DFT results

low-cristobalite SiO₂ (101) facet terminated by single silanols at 4.9/nm², N atom (in C9H17HfN2O3; bonded to 2 C and Hf; accepting an H bond from O; one of 2 alike) of the adsorbed product of the step O-Hf(C5H5)(NMe2)2* + O3 → O-Hf(NMe2)2(C5H5O3)* (earlier: HfCp(NMe2)3 binds at O-H and loses NMe2 as HNMe2), θ = 0.61 nm⁻² by r²SCAN ΔSCF on r²SCAN+rVV10 geometries (remark: its lab check passed, but had no case like this; the product may have lower forms) → N 1s binding energy (referenced to the vacuum level of the adsorbate-free surface, calibrated to one measured line) 403.48 eV
clean amorphous InGaZnO₄, N atom (in C6H18N3Ti; bonded to 2 C and Ti) of reacted Ti(NMe2)4 (split into C6H18N3Ti (on O and Zn) and C2H6N (on Ga)), θ = 0.86 nm⁻² by HSE06 ΔSCF on r²SCAN+rVV10 geometries (remark: its lab check passed, but had no case like this; one small patch, and a learned potential made the glass; other products may be lower) → N 1s binding energy (referenced to the vacuum level of the adsorbate-free surface, calibrated to one measured line) 404.72 eV
TiN(001)–amorphous HfO₂–TiN(001) junction, N atom (bonded to 6 Ti at 2.11 to 2.13 Å; 4.2 Å into the electrode from the electrode's outer plane) in a stack by PBEsol ΔSCF on r²SCAN geometries (remark: atoms' shifts narrowly missed their lab check; one small model of the interface; the stack has a lower, rebuilt form) → N 1s core-level binding energy referenced to E_F and calibrated against one experimental peak 397.36 eV, N 1s core-level shift relative to the mean binding energy inside the electrode 0.00 eV, initial-state contribution to the N 1s core-level shift relative to the mean line inside the electrode 0.00 eV, final-state (screening) contribution to the N 1s binding-energy shift, referenced to the electrode-interior average 0.00 eV
bare AlN(10-10), N atom (in C4H12NSi; bonded to 2 C and Si, and to Al of the surface) of reacted SiMe2(NMe2)2 (split into C4H12NSi (on Al and N) and C2H6N (on Al)), coverage 1.08 per nm² by r²SCAN ΔSCF on r²SCAN+rVV10 geometries (remark: its lab check passed, but had no case like this; other products may be lower) → N 1s binding energy (referenced to the vacuum level of the adsorbate-free surface, calibrated to one measured line) 404.59 eV, N 1s CLS relative to the substrate component 3.48 eV, N 1s XPS shift due to initial-state effects, measured from the substrate's own peak 2.83 eV, final-state contribution to the N 1s core-level shift relative to the substrate peak 0.65 eV
bare (100)-oriented silicon surface with asymmetric dimers in a primitive (2×2) pattern, N atom (bonded to 2 C and Si, and to Si of the surface; one of 2 alike) of intact adsorbed SiH(NMe2)3, θ = 0.85 nm⁻² by PBEsol ΔSCF on r²SCAN+rVV10 geometries (remark: its lab check passed, but had no case like this; at best metastable, as a reacted form is lower) → N 1s binding energy (referenced to the vacuum level of the adsorbate-free surface, calibrated to one measured line) 405.90 eV
(0001) surface of β-Si₃N₄ with NH₂ and NH coverages of 6.0 and 6.0 nm⁻², surface N atom (bonded to 2 Si, and to Zr of the adsorbate; 1.4 Å below the adsorbate-free surface's top heavy atom) beside the adsorbed product of the step N-ZrCl3* + NH3 → N-ZrCl2(NH2)* + HCl (earlier: ZrCl4 binds at N-H and loses Cl as HCl), θ = 0.67 nm⁻² by PBEsol ΔSCF on r²SCAN+rVV10 geometries (remark: its lab check passed, but had no case like this; the product may have lower forms) → N 1s binding energy (referenced to the vacuum level of the adsorbate-free surface, calibrated to one measured line) 399.88 eV, N 1s CLS relative to the substrate component -0.67 eV
fully NH-covered TiN(111), with NH on the N sites that continue the bulk lattice, surface N atom (bonded to H and 3 Ti, and to Hf of the adsorbate; 0.1 Å above the adsorbate-free surface's top heavy atom; one of 2 alike) beside the adsorbed product of the step N-H* + HfCl4 → N-HfCl3* + HCl, θ = 1.08 nm⁻² by RPBE ΔSCF on r²SCAN+rVV10 geometries (remark: its lab check passed, but had no case like this; an idealized termination; the product may have lower forms) → N 1s core-level binding energy relative to E_F (calibrated against one experimental peak) 397.00 eV, N 1s CLS relative to the substrate component -0.22 eV
pristine ruthenium (0001) substrate, N atom (in CH3N; bonded to C, and to 3 Ru of the surface) of the adsorbed product of the step NMe2* → NMe* + CH3* (earlier: NMe2 is adsorbed alone), θ = 0.99 nm⁻² by r²SCAN ΔSCF on r²SCAN+rVV10 geometries (remark: its lab check passed, but had no case like this; the product may have lower forms) → N 1s core-level binding energy relative to E_F (calibrated against one experimental peak) 397.76 eV
pristine (1̄11) facet of m-HfO₂, N atom (in C4H10N; bonded to H and C, and to Hf of the surface) of reacted SiH2(NHtBu)2 (split into C4H12NSi (on Hf and O) and C4H10N (on Hf)), θ = 0.76 nm⁻² by PBEsol ΔSCF on r²SCAN+rVV10 geometries (remark: its lab check passed, but had no case like this; other products may be lower) → N 1s binding energy (referenced to the vacuum level of the adsorbate-free surface, calibrated to one measured line) 402.28 eV
pristine copper (111) substrate, N atom (bonded to H, C and N) of intact adsorbed 1,2,4-triazole, θ = 1.14 nm⁻² by r²SCAN ΔSCF on r²SCAN+rVV10 geometries (remark: its lab check passed, but had no case like this) → N 1s core-level binding energy relative to E_F (calibrated against one experimental peak) 401.41 eV
pristine tungsten (110) substrate, N atom (in C4H12N2Sn; bonded to 2 C and Sn, and to W of the surface) of reacted Sn(NMe2)4 (split into C4H12N2Sn (on W) and 2 × C2H6N (on W)), θ = 0.88 nm⁻² by PBEsol ΔSCF on r²SCAN+rVV10 geometries (remark: its lab check passed, but had no case like this; other products may be lower) → N 1s core-level binding energy relative to E_F (calibrated against one experimental peak) 398.68 eV
clean α-Al₂O₃(0001), N atom (bonded to 3 H, and to Al of the surface) of intact adsorbed NH3, θ = 0.73 nm⁻² by PBEsol ΔSCF on r²SCAN+rVV10 geometries → N 1s binding energy (referenced to the vacuum level of the adsorbate-free surface, calibrated to one measured line) 407.28 eV
O-covered Mo(110) (0.50 ML, threefold sites, 2×1), N atom (bonded to 2 H and C, and to Mo of the surface) of intact adsorbed aniline, θ = 0.89 nm⁻² by RPBE ΔSCF on r²SCAN+rVV10 geometries (remark: its lab check passed, but had no case like this) → N 1s core-level binding energy relative to E_F (calibrated against one experimental peak) 400.20 eV
clean RuAl(110) surface, N atom (bonded to 3 F, and to Ru of the surface) of intact adsorbed NF3, θ = 1.00 nm⁻² by r²SCAN ΔSCF on r²SCAN+rVV10 geometries (remark: its lab check passed, but had no case like this; at best metastable, as a reacted form is lower) → N 1s core-level binding energy relative to E_F (calibrated against one experimental peak) 404.08 eV